Calculated properties

Task: estimate the DD-RSH-CAM with spin-orbit coupling result for orthorhombic Ge2Se3Cl2 (Imm2, orthorhombic).
Answer: calculated band gap 2.81 eV

Task: estimate the r2SCAN result for Nb2TcOs (Fm-3m).
Answer: phonon-limited resistivity at 300 K along the best direction in r2SCAN 28.56 μΩ cm